{"compound": "bare NiSi(010), in the setting Pnma, whose b is the shortest axis", "system": "reaction Ru(EtCp)2 → C14H17Ru* + H* (by C-H scission; Ru(EtCp)2 = bis(ethylcyclopentadienyl)ruthenium), 1.13 nm² cell, gas at 10 Pa", "method": "transition-state theory on optB88-vdW//r2SCAN+rVV10", "remark": "r2SCAN+rVV10 missed its lab check on sticking probabilities; a higher saddle may lie on the way; assumes that the H is carried off; crowded by its periodic images; the adsorbed molecule has a nearly broken bond; the slab has a lower form; with estimated vibrations", "base-10 logarithm of the per-site net rate in s⁻¹ at 150 °C, assuming no competing reactions": 1.8, "base-10 logarithm of the per-site net rate in s⁻¹ at 250 °C, assuming no competing reactions": 3.8, "base-10 logarithm of the per-site net rate in s⁻¹ at 350 °C, assuming no competing reactions": 4.1, "base-10 logarithm of the per-site net rate in s⁻¹ at 450 °C, assuming no competing reactions": 4.1}
{"compound": "pristine TiN(100)", "system": "reaction Mo(cht)(CO)3 → C10H7MoO3* + H* (by C-H scission, on the surface's metal atoms; Mo(cht)(CO)3 = tricarbonyl(cycloheptatriene)molybdenum) at a full inhibitor layer of bis(dimethylamino)dimethylsilane (bound by SiMe2(NMe2)2 → SiC4H12N* + C2H6N*; 1.1 per nm²), less one molecule per cell,, lateral cell area 1.78 nm², under 10 Pa of gas", "method": "transition-state theory on rev-vdW-DF2//r2SCAN+rVV10", "remark": "not checked against measurements; assumes that the H is carried off; with estimated vibrations", "base-10 logarithm of the per-site net rate in s⁻¹ at 150 °C, assuming no competing reactions": -3.3, "base-10 logarithm of the per-site net rate in s⁻¹ at 250 °C, assuming no competing reactions": -0.8, "base-10 logarithm of the per-site net rate in s⁻¹ at 350 °C, assuming no competing reactions": -1.1}
{"compound": "dried amorphous SiO2, with strained, exposed Si and 1.4 free OH per nm²", "system": "reaction O-H* + Ru(tmm)(CO)3 → O-Ru(CO)3(tmm·H)* (Ru(tmm)(CO)3 = tricarbonyl(trimethylenemethane)ruthenium) at a full inhibitor layer of (dimethylamino)trimethylsilane (bound by SiMe3(NMe2) → SiC3H9* + C2H6N*; 0.7 per nm²), 1.45 nm² cell, gas at 10 Pa", "method": "transition-state theory on optB88-vdW//r2SCAN+rVV10", "remark": "not checked against measurements; one patch of a glass that a learned potential made; the product can fall back, so it assumes a further step that takes 1 s; the slab has a lower form; with estimated vibrations", "base-10 logarithm of the per-site net rate in s⁻¹ at 150 °C, assuming no competing reactions": -3.9, "base-10 logarithm of the per-site net rate in s⁻¹ at 250 °C, assuming no competing reactions": -5.1, "base-10 logarithm of the per-site net rate in s⁻¹ at 350 °C, assuming no competing reactions": -6.5}
{"compound": "clean Rh(111)", "system": "reaction MoO2Cl2 → MoO2Cl* + Cl* at a full inhibitor layer of (dimethylamino)trimethylsilane (bound by SiMe3(NMe2) → SiC5H14N* + ½ H2; 2.0 per nm²), lateral cell area 0.99 nm², under 10 Pa of gas", "method": "transition-state theory on rev-vdW-DF2//r2SCAN+rVV10", "remark": "not checked against measurements; its electronic state is in doubt; r2SCAN+rVV10's magnetism here may be an artefact; the product can fall back, so it assumes a further step that takes 1 s; with estimated vibrations", "base-10 logarithm of the per-site net rate in s⁻¹ at 250 °C, assuming no competing reactions": 2.4, "base-10 logarithm of the per-site net rate in s⁻¹ at 400 °C, assuming no competing reactions": 2.9, "base-10 logarithm of the per-site net rate in s⁻¹ at 550 °C, assuming no competing reactions": 0.2}
{"compound": "non-crystalline HfO₂ with 6.7 surface OH groups per square nanometer", "system": "reaction O-H* + SiH3Cl → O-SiH3* + HCl, lateral cell area 1.19 nm², under 10 Pa of gas", "method": "transition-state theory on rev-vdW-DF2//r2SCAN+rVV10", "remark": "this method missed its lab check on sticking probabilities; a lower path may exist; one patch of a glass that a learned potential made; other bonds change too", "base-10 logarithm of the per-site net rate in s⁻¹ at 150 °C, assuming no competing reactions": -4.7, "base-10 logarithm of the per-site net rate in s⁻¹ at 250 °C, assuming no competing reactions": -3.8, "base-10 logarithm of the per-site net rate in s⁻¹ at 350 °C, assuming no competing reactions": -3.1, "base-10 logarithm of the per-site net rate in s⁻¹ at 450 °C, assuming no competing reactions": -2.6}
{"compound": "bare Ru(0001)", "system": "reaction Hf(NMe2)4 → C8H23HfN4* + H* (by C-H scission; Hf(NMe2)4 = tetrakis(dimethylamido)hafnium) at a full inhibitor layer of 1,3-diisopropylimidazol-2-ylidene (bound by IiPr → C9H15N2* + ½ H2; 1.9 per nm²), 1.57 nm² cell, gas at 10 Pa", "method": "transition-state theory on r2SCAN+rVV10", "remark": "not checked against measurements; a product has no bond to the surface, and might desorb; assumes that the H is carried off; with estimated vibrations", "base-10 logarithm of the per-site net rate in s⁻¹ at 150 °C, assuming no competing reactions": -12.4, "base-10 logarithm of the per-site net rate in s⁻¹ at 250 °C, assuming no competing reactions": -11.3, "base-10 logarithm of the per-site net rate in s⁻¹ at 350 °C, assuming no competing reactions": -10.5}
{"compound": "amorphous WO₃ slab with a surface OH density of 4.1 per nm², modeling the native oxide on tungsten", "system": "reaction O-[C6H11]* + HfCl4 → O-HfCl3* + [C6H11]Cl at a full inhibitor layer of 3-hexyne (bound by hexyne + H* → C6H11*; 2.7 per nm²), lateral cell area 1.46 nm², under 10 Pa of gas", "method": "transition-state theory on optB88-vdW//r2SCAN+rVV10", "remark": "not checked against measurements; from a constrained structure, not a true saddle; one patch of a glass that a learned potential made; the separated products may be too high; with estimated vibrations", "base-10 logarithm of the per-site net rate in s⁻¹ at 150 °C, assuming no competing reactions": -14.6, "base-10 logarithm of the per-site net rate in s⁻¹ at 250 °C, assuming no competing reactions": -12.0, "base-10 logarithm of the per-site net rate in s⁻¹ at 350 °C, assuming no competing reactions": -10.2}
{"compound": "amorphous Al2O3 with 7.2 F per nm²", "system": "reaction F* + HfCl4 → Cl* + HfFCl3 at a full inhibitor layer of aniline (bound by aniline → aniline*; 0.9 per nm²), 1.11 nm² cell, gas at 10 Pa", "method": "transition-state theory on optB88-vdW//r2SCAN+rVV10", "remark": "not checked against measurements; in the adsorbed product the ligand only bridges to the surface; one patch of a glass that a learned potential made; the slab has a lower form; with estimated vibrations", "base-10 logarithm of the per-site net rate in s⁻¹ at 150 °C, assuming no competing reactions": 3.2, "base-10 logarithm of the per-site net rate in s⁻¹ at 250 °C, assuming no competing reactions": 4.0, "base-10 logarithm of the per-site net rate in s⁻¹ at 350 °C, assuming no competing reactions": 4.0}
{"compound": "bare W(110)", "system": "reaction Ru(EtCp)2 → C14H17Ru* + H* (by C-H scission; Ru(EtCp)2 = bis(ethylcyclopentadienyl)ruthenium) at a full inhibitor layer of aniline (bound by aniline → C6H6N* + ½ H2; 2.7 per nm²), less one molecule per cell,, 1.48 nm² cell, gas at 10 Pa", "method": "transition-state theory on optB88-vdW//r2SCAN+rVV10", "remark": "not checked against measurements; a higher saddle may lie on the way; a spectator ligand has slipped on or left its metal; an unconfirmed saddle; assumes that the H is carried off; with estimated vibrations", "base-10 logarithm of the per-site net rate in s⁻¹ at 150 °C, assuming no competing reactions": 4.0, "base-10 logarithm of the per-site net rate in s⁻¹ at 250 °C, assuming no competing reactions": 3.2, "base-10 logarithm of the per-site net rate in s⁻¹ at 350 °C, assuming no competing reactions": 2.4}
{"compound": "clean Mo(110)", "system": "reaction Mo(CO)6 → Mo(CO)5* + CO* at a full inhibitor layer of butyltrihydroxysilane (bound by Si(nBu)(OH)3 → SiC4H11O3* + ½ H2; 5.2 per nm²), less one molecule per cell,, lateral cell area 1.54 nm², under 10 Pa of gas", "method": "transition-state theory on r2SCAN+rVV10", "remark": "not checked against measurements; from a constrained structure, not a true saddle; the final products' energy is unknown; the reference layer relaxed to a lower form; with estimated vibrations", "base-10 logarithm of the per-site net rate in s⁻¹ at 150 °C, assuming no competing reactions": -48.0, "base-10 logarithm of the per-site net rate in s⁻¹ at 250 °C, assuming no competing reactions": -39.5, "base-10 logarithm of the per-site net rate in s⁻¹ at 350 °C, assuming no competing reactions": -33.7}
{"compound": "(2×1)-reconstructed Si(100) with each dimer capped by one NH₂ and one H (NH₂ groups all on the same side of the row)", "system": "reaction Si-H* + HfCl4 → Si-HfCl3* + HCl, lateral cell area 1.18 nm², under 10 Pa of gas", "method": "transition-state theory on r2SCAN+rVV10", "remark": "this method missed its lab check on sticking probabilities; with estimated vibrations", "base-10 logarithm of the per-site net rate in s⁻¹ at 150 °C, assuming no competing reactions": -12.7, "base-10 logarithm of the per-site net rate in s⁻¹ at 250 °C, assuming no competing reactions": -7.3, "base-10 logarithm of the per-site net rate in s⁻¹ at 350 °C, assuming no competing reactions": -4.5, "base-10 logarithm of the per-site net rate in s⁻¹ at 450 °C, assuming no competing reactions": -3.7}
{"compound": "amorphous MoO3 with 4.1 OH per nm² (a model of molybdenum's native oxide)", "system": "reaction Ru(EtCp)2 → C14H17Ru* + H* (by C-H scission, and then H2O leaves to the gas; Ru(EtCp)2 = bis(ethylcyclopentadienyl)ruthenium) at a full inhibitor layer of 3-hexyne (bound by hexyne + H* → C6H11*; 2.7 per nm²), less one molecule per cell,, 1.46 nm² cell, gas at 10 Pa", "method": "transition-state theory on HSE06-D3(BJ)//r2SCAN+rVV10", "remark": "not checked against measurements; from a constrained structure, not a true saddle; one patch of a glass that a learned potential made; with estimated vibrations", "base-10 logarithm of the per-site net rate in s⁻¹ at 150 °C, assuming no competing reactions": -7.0, "base-10 logarithm of the per-site net rate in s⁻¹ at 250 °C, assuming no competing reactions": -5.8, "base-10 logarithm of the per-site net rate in s⁻¹ at 350 °C, assuming no competing reactions": -5.0}